{"compound": "ScAlWO₆", "space_group": "P3̄1c", "method": "PBEsol", "elastic tensor component C13 [GPa]": 114.8, "elastic tensor component C33 [GPa]": 230.9, "elastic tensor component C44 [GPa]": 90.62, "ν (Hill average)": 0.284, "polycrystalline P-wave velocity [km s⁻¹]": 7.097, "v_t (polycrystal) [km s⁻¹]": 3.895}
{"compound": "Cd₂Mg₂SeTe₃", "space_group": "R3m", "method": "PBEsol", "elastic tensor component C13 [GPa]": 27.50, "elastic tensor component C33 [GPa]": 64.89, "elastic tensor component C44 [GPa]": 11.33, "ν (Hill average)": 0.351, "polycrystalline P-wave velocity [km s⁻¹]": 3.491, "v_t (polycrystal) [km s⁻¹]": 1.672}
{"compound": "LaPtP", "space_group": "P6̄m2", "method": "PBEsol", "elastic tensor component C13 [GPa]": 77.55, "elastic tensor component C33 [GPa]": 153.4, "elastic tensor component C44 [GPa]": 50.57, "direction-averaged ω_p [eV]": 2.766, "ħω_p,ab [eV]": 2.909, "unscreened plasma frequency along c [eV]": 2.454}
{"compound": "NaN3", "space_group": "I4/mcm", "method": "optPBE-vdW", "elastic tensor component C13 [GPa]": 8.13, "elastic tensor component C33 [GPa]": 60.33, "elastic tensor component C44 [GPa]": 11.80, "ν (Hill average)": 0.280, "polycrystalline P-wave velocity [km s⁻¹]": 5.236, "v_t (polycrystal) [km s⁻¹]": 2.893}
{"compound": "MgGa₂SnN₄", "space_group": "I4̄2m", "method": "PBEsol", "elastic tensor component C13 [GPa]": 127.4, "elastic tensor component C33 [GPa]": 222.7, "elastic tensor component C44 [GPa]": 113.6, "ν (Hill average)": 0.286, "polycrystalline P-wave velocity [km s⁻¹]": 6.822, "v_t (polycrystal) [km s⁻¹]": 3.732}
{"compound": "Ti₅Cu₃", "space_group": "P4̄m2", "method": "PBEsol", "elastic tensor component C13 [GPa]": 76.98, "elastic tensor component C33 [GPa]": 264.7, "elastic tensor component C44 [GPa]": 47.29, "maximum local spin moment [μB]": 0.280, "ν (Hill average)": 0.306, "polycrystalline P-wave velocity [km s⁻¹]": 5.862}
{"compound": "ScGaAlN₃", "space_group": "P3m1", "method": "PBEsol", "elastic tensor component C13 [GPa]": 93.96, "elastic tensor component C33 [GPa]": 504.9, "elastic tensor component C44 [GPa]": 118.4, "ν (Hill average)": 0.244, "polycrystalline P-wave velocity [km s⁻¹]": 8.947, "v_t (polycrystal) [km s⁻¹]": 5.203}
{"compound": "BaMgTe₂", "space_group": "R3̄m", "method": "PBEsol", "elastic tensor component C13 [GPa]": 29.14, "elastic tensor component C33 [GPa]": 65.51, "elastic tensor component C44 [GPa]": 23.38, "ν (Hill average)": 0.299, "polycrystalline P-wave velocity [km s⁻¹]": 3.506, "v_t (polycrystal) [km s⁻¹]": 1.877}
{"compound": "YCuOSe", "space_group": "P4/nmm", "method": "PBEsol", "elastic tensor component C13 [GPa]": 62.24, "elastic tensor component C33 [GPa]": 113.6, "elastic tensor component C44 [GPa]": 31.07, "ν (Hill average)": 0.305, "polycrystalline P-wave velocity [km s⁻¹]": 4.781, "v_t (polycrystal) [km s⁻¹]": 2.530}
{"compound": "Cs2ZnCl4", "space_group": "I4/mmm", "method": "PBEsol", "elastic tensor component C13 [GPa]": 12.42, "elastic tensor component C33 [GPa]": 35.92, "elastic tensor component C44 [GPa]": 4.27, "ν (Hill average)": 0.314, "polycrystalline P-wave velocity [km s⁻¹]": 2.828, "v_t (polycrystal) [km s⁻¹]": 1.473}
{"compound": "GeSi₄C₅", "space_group": "P3m1", "method": "PBEsol", "elastic tensor component C13 [GPa]": 57.19, "elastic tensor component C33 [GPa]": 530.3, "elastic tensor component C44 [GPa]": 150.6, "ν (Hill average)": 0.175, "Vickers hardness predicted by an empirical model [GPa]": 26.86, "polycrystalline P-wave velocity [km s⁻¹]": 10.87}
{"compound": "TiCuAl₂", "space_group": "P4/mmm", "method": "PBEsol", "elastic tensor component C13 [GPa]": 90.17, "elastic tensor component C33 [GPa]": 190.6, "elastic tensor component C44 [GPa]": 103.2, "ν (Hill average)": 0.235, "polycrystalline P-wave velocity [km s⁻¹]": 6.983, "v_t (polycrystal) [km s⁻¹]": 4.107}
{"compound": "MgTaRu₂", "space_group": "P4/mmm", "method": "PBEsol", "elastic tensor component C13 [GPa]": 106.9, "elastic tensor component C33 [GPa]": 251.3, "elastic tensor component C44 [GPa]": 79.49, "ν (Hill average)": 0.281, "polycrystalline P-wave velocity [km s⁻¹]": 5.243, "v_t (polycrystal) [km s⁻¹]": 2.893}
{"compound": "KNaZnTe₂", "space_group": "I4̄m2", "method": "WC", "elastic tensor component C13 [GPa]": 9.57, "elastic tensor component C33 [GPa]": 35.36, "elastic tensor component C44 [GPa]": 2.39, "ν (Hill average)": 0.349, "polycrystalline P-wave velocity [km s⁻¹]": 2.589, "v_t (polycrystal) [km s⁻¹]": 1.248}
{"compound": "HfPt₂Cu", "space_group": "I4/mmm", "method": "HSE06", "elastic tensor component C13 [GPa]": 171.3, "elastic tensor component C33 [GPa]": 319.6, "elastic tensor component C44 [GPa]": 105.6, "ν (Hill average)": 0.321, "polycrystalline P-wave velocity [km s⁻¹]": 4.378, "v_t (polycrystal) [km s⁻¹]": 2.250}
{"compound": "Sc₂PO", "space_group": "R3̄m", "method": "PBEsol", "elastic tensor component C13 [GPa]": 89.20, "elastic tensor component C33 [GPa]": 229.3, "elastic tensor component C44 [GPa]": 104.6, "direction-averaged ω_p [eV]": 4.735, "ħω_p,ab [eV]": 4.468, "unscreened plasma frequency along c [eV]": 5.228}
{"compound": "CrLi₈", "space_group": "I4/mmm", "method": "PBEsol", "elastic tensor component C13 [GPa]": 14.18, "elastic tensor component C33 [GPa]": 22.87, "elastic tensor component C44 [GPa]": 12.56, "maximum local spin moment [μB]": 4.276, "ν (Hill average)": 0.296, "polycrystalline P-wave velocity [km s⁻¹]": 5.116}
{"compound": "In₃Ga₅N₈", "space_group": "P3m1", "method": "PBEsol", "elastic tensor component C13 [GPa]": 93.86, "elastic tensor component C33 [GPa]": 328.7, "elastic tensor component C44 [GPa]": 62.65, "ν (Hill average)": 0.294, "Vickers hardness predicted by an empirical model [GPa]": 11.64, "polycrystalline P-wave velocity [km s⁻¹]": 6.381}
{"compound": "RbZnSb", "space_group": "P6₃/mmc", "method": "PBEsol", "elastic tensor component C13 [GPa]": 8.29, "elastic tensor component C33 [GPa]": 34.66, "elastic tensor component C44 [GPa]": 12.36, "ν (Hill average)": 0.222, "polycrystalline P-wave velocity [km s⁻¹]": 3.411, "v_t (polycrystal) [km s⁻¹]": 2.040}
{"compound": "CdTiBr6", "space_group": "R-3", "method": "BEEF-vdW", "elastic tensor component C13 [GPa]": 12.98, "elastic tensor component C33 [GPa]": 42.14, "elastic tensor component C44 [GPa]": 9.63, "ν (Hill average)": 0.275, "polycrystalline P-wave velocity [km s⁻¹]": 2.789, "v_t (polycrystal) [km s⁻¹]": 1.554}
{"compound": "RuCu3Ni2", "space_group": "P3m1", "method": "PBEsol", "elastic tensor component C13 [GPa]": 125.0, "elastic tensor component C33 [GPa]": 345.4, "elastic tensor component C44 [GPa]": 60.31, "maximum local spin moment [μB]": 0.524, "ν (Hill average)": 0.353, "polycrystalline P-wave velocity [km s⁻¹]": 5.523}
{"compound": "Mg₂Cd₃HgS₆", "space_group": "P3m1", "method": "PBEsol", "elastic tensor component C13 [GPa]": 42.04, "elastic tensor component C33 [GPa]": 92.47, "elastic tensor component C44 [GPa]": 14.97, "ν (Hill average)": 0.368, "polycrystalline P-wave velocity [km s⁻¹]": 4.298, "v_t (polycrystal) [km s⁻¹]": 1.964}
{"compound": "SrLiBi", "space_group": "P6₃/mmc", "method": "PBEsol", "elastic tensor component C13 [GPa]": 18.59, "elastic tensor component C33 [GPa]": 43.48, "elastic tensor component C44 [GPa]": 28.69, "ν (Hill average)": 0.176, "polycrystalline P-wave velocity [km s⁻¹]": 3.386, "v_t (polycrystal) [km s⁻¹]": 2.123}
{"compound": "TiAgAl₂", "space_group": "P4mm", "method": "PBEsol", "elastic tensor component C13 [GPa]": 101.5, "elastic tensor component C33 [GPa]": 109.4, "elastic tensor component C44 [GPa]": 76.96, "ν (Hill average)": 0.354, "polycrystalline P-wave velocity [km s⁻¹]": 5.332, "v_t (polycrystal) [km s⁻¹]": 2.534}
{"compound": "CsRbPdH2", "space_group": "R3m", "method": "PBEsol", "elastic tensor component C13 [GPa]": 7.27, "elastic tensor component C33 [GPa]": 23.17, "elastic tensor component C44 [GPa]": 4.38, "ν (Hill average)": 0.344, "polycrystalline P-wave velocity [km s⁻¹]": 2.233, "v_t (polycrystal) [km s⁻¹]": 1.088}
{"compound": "BaCa2Bi2", "space_group": "P-3m1", "method": "PBEsol", "elastic tensor component C13 [GPa]": 21.03, "elastic tensor component C33 [GPa]": 36.15, "elastic tensor component C44 [GPa]": 23.05, "ν (Hill average)": 0.269, "polycrystalline P-wave velocity [km s⁻¹]": 3.071, "v_t (polycrystal) [km s⁻¹]": 1.725}
{"compound": "Mg2Cd3S3Se2", "space_group": "R3m", "method": "PBEsol", "elastic tensor component C13 [GPa]": 38.84, "elastic tensor component C33 [GPa]": 89.04, "elastic tensor component C44 [GPa]": 14.34, "ν (Hill average)": 0.363, "polycrystalline P-wave velocity [km s⁻¹]": 4.280, "v_t (polycrystal) [km s⁻¹]": 1.982}
{"compound": "Pb₂HfSnO₆", "space_group": "R3", "method": "PBEsol", "elastic tensor component C13 [GPa]": 23.42, "elastic tensor component C33 [GPa]": 15.60, "elastic tensor component C44 [GPa]": 16.80, "ν (Hill average)": 0.251, "polycrystalline P-wave velocity [km s⁻¹]": 2.886, "v_t (polycrystal) [km s⁻¹]": 1.665}
{"compound": "CdZn₃Se₃Te", "space_group": "R3m", "method": "HISS", "elastic tensor component C13 [GPa]": 35.43, "elastic tensor component C33 [GPa]": 105.0, "elastic tensor component C44 [GPa]": 22.30, "ν (Hill average)": 0.311, "polycrystalline P-wave velocity [km s⁻¹]": 4.140, "v_t (polycrystal) [km s⁻¹]": 2.169}
{"compound": "TaGeAs", "space_group": "I4mm", "method": "LDA", "elastic tensor component C13 [GPa]": 85.56, "elastic tensor component C33 [GPa]": 322.2, "elastic tensor component C44 [GPa]": 111.5, "ν (Hill average)": 0.224, "polycrystalline P-wave velocity [km s⁻¹]": 5.238, "v_t (polycrystal) [km s⁻¹]": 3.126}
{"compound": "MgHfGa₂", "space_group": "P4/mmm", "method": "SOGGA", "elastic tensor component C13 [GPa]": 66.15, "elastic tensor component C33 [GPa]": 189.3, "elastic tensor component C44 [GPa]": 68.43, "ν (Hill average)": 0.230, "polycrystalline P-wave velocity [km s⁻¹]": 4.707, "v_t (polycrystal) [km s⁻¹]": 2.788}
{"compound": "CrPt₅", "space_group": "P4/mmm", "method": "PBEsol", "elastic tensor component C13 [GPa]": 216.1, "elastic tensor component C33 [GPa]": 399.2, "elastic tensor component C44 [GPa]": 89.27, "maximum local spin moment [μB]": 0.380, "ν (Hill average)": 0.345, "polycrystalline P-wave velocity [km s⁻¹]": 4.600}